## ZnTaN2 (P4/mmm)
PET-OMat-S (machine-learned potential) results
atomic volume: 11 Å³ per atom

## Ba2N2Ni (Fmmm)
SevenNet-l3i5 (machine-learned potential) results
atomic volume: 22 Å³ per atom

## Be5Ti (P6/mmm)
GGA-PBEsol results
atomic volume: 9 Å³ per atom

## Al3As2Ga2P3 (Imm2)
GGA-PBEsol results
atomic volume: 21 Å³ per atom

## PtSe3TaTe (Cm), (100) biaxial strain, ε = -3.6%
HSE06+D3(BJ) results
atomic volume: 21 Å³ per atom

## Co2RuW (I-4m2)
PET-OMat-S (machine-learned potential) results
atomic volume: 13 Å³ per atom

## CuPtTi (P4/nmm)
vdW-DF2 results
atomic volume: 16 Å³ per atom

## Cu4Si (I4/m), uniaxially strained by +1.5% along [001]
GGA-PBEsol results
atomic volume: 12 Å³ per atom

## L10 PtPd (P4/mmm)
TPSS results
atomic volume: 15 Å³ per atom

## AsAuSr2 (R3m)
PBEsol+D3(BJ) results
atomic volume: 30 Å³ per atom

## InMgZr2 (Fm-3m)
r²SCAN results
atomic volume: 22 Å³ per atom

## BaTiF6 (barium hexafluorotitanate) (Fm-3m)
r²SCAN+rVV10+SOC results
atomic volume: 22 Å³ per atom

## Ti2W3 (R-3m), (0001) biaxial strain, ε = +1%
EAM (force field) results
atomic volume: 17 Å³ per atom

## CZr5 (R-3m)
PET-OMAD-S (machine-learned potential) results
atomic volume: 20 Å³ per atom

## AgAuBa2La2Se2Te4 (Amm2)
GGA-PBEsol results
atomic volume: 31 Å³ per atom

## AuCIrY2 (P4/mmm)
rMS-RPBEl results
atomic volume: 19 Å³ per atom

## NaBaSF (P4/nmm), +3.6% uniaxial strain along [001]
r²SCAN results
atomic volume: 23 Å³ per atom

## HfW2TiO8 (Imm2)
GGA-PBEsol results
atomic volume: 11 Å³ per atom

## As3I4SbTe4 (Cm)
HSE06+D3(BJ) results
atomic volume: 31 Å³ per atom

## MoCu2Al (Cmmm)
MACE-MPA-0 (machine-learned potential) results
atomic volume: 13 Å³ per atom

## Al3AsGaP3 (Amm2)
HSE results
atomic volume: 21 Å³ per atom

## VFeCoSn (F-43m)
r²SCAN results
remark: doubtful
atomic volume: 14 Å³ per atom

## AsRuZn (P-62m)
optB88-vdW results
atomic volume: 15 Å³ per atom

## Al2NP (Pmc2_1)
r²SCAN+D3(BJ) results
atomic volume: 15 Å³ per atom